{"compound": "(0001)-oriented hexagonal La₂O₃ with a hydroxyl-terminated surface carrying 10.0 OH sites per nm²", "system": "MoO2Cl2 adsorbed on a full inhibitor layer of butanethiol (bound by BuSH + OH* → C4H9S* + H2O; 5.8 per nm²), 1.20 nm² periodic slab model", "method": "r²SCAN+rVV10", "remark": "the slab has a lower form; the surface has many forms, and lower ones may exist", "d_min(Mo_molecule–C_inhibitor) [Å]": 3.64, "z-position of the precursor Mo relative to the top heavy atom of the undisturbed layer [Å]": 2.6, "total Bader charge of the adsorbed molecule [e]": -0.01}